At the r²SCAN level, a neutral Na-on-Li antisite in LiNaAg2O2 (C2/c) (24-atom cell, from the pure elements) (remark: doubtful: it includes the strain energy of another functional's geometry) shows an E_form of 0.47 eV. According to PBEsol+D3(BJ), a neutral Se-on-Sb antisite in rhombohedral Sb2Se3 (R-3m) (35-atom cell, Se-rich) (remark: doubtful: it includes the strain energy of another functional's geometry) has an E_form of 1.00 eV. According to r²SCAN, a neutral copper interstitial (Cuᵢ) in C₄Si₂TaW (P3m1) (32-atom simulation cell, with respect to the elemental phases) (remark: doubtful: it includes the strain energy of another functional's geometry) has an E_form of 2.02 eV. According to PBEsol, a neutral missing germanium atom (VGe) in GeO₄Sn (P2/c) (24-atom simulation cell, with respect to the elemental phases) has an E_form of 11.91 eV. According to LDA, a neutral phosphorus interstitial (Pᵢ) in CuAu-ordered AsGa₂P (P-4m2) (32-atom simulation cell, with respect to the elemental phases) has an E_form of 3.18 eV. According to revTPSS, a neutral Li-on-Na antisite in Na2LiSbO4 (P-6m2) (under -1% of biaxial strain in the (0001) plane (on the ordered crystal's own axes), 32-atom cell, from the pure elements) (remark: doubtful: it includes the strain energy of another functional's geometry) has an E_form of -0.34 eV. At the PET-OMAD-S (machine-learned potential) level, a neutral S-on-Se antisite (site 5 of 7) in TaPt3SSe7 (P3m1) (36-atom cell, from the pure elements) (remark: doubtful: it includes the strain energy of another functional's geometry) shows an E_form of -0.53 eV. According to LDA, a neutral O vacancy (site 4 of 4) in Mg7ZnO8 (C2/m) (32-atom cell, from the pure elements) (remark: doubtful: it includes the strain energy of another functional's geometry) has an E_form of 6.81 eV. At the MACE-MPA-0 (machine-learned potential) level, a neutral Fe vacancy (next to 3 Co, 10 Fe and 1 Pt) in PtCoFe6 (R-3m) (32-atom cell, from the pure elements) shows an E_form of 2.08 eV. According to LDA, a neutral gallium-on-indium antisite defect (GaIn) in Al₂GaInN₄ (P-42m) (32-atom simulation cell, with respect to the elemental phases) (remark: doubtful: it includes the strain energy of another functional's geometry) has an E_form of -1.34 eV. According to SevenNet-0 (machine-learned potential), a neutral missing oxygen atom (VO) (3-fold site) in titania (Pnma) (24-site supercell, μ_O at the O-rich limit) has an E_form of 5.34 eV. According to PET-OMat-S (machine-learned potential), a neutral silicon-on-germanium antisite defect (SiGe) (site 2 of 4) in CGe₇Si₈ (P1) (32-atom simulation cell, with respect to the elemental phases) has an E_form of -0.01 eV.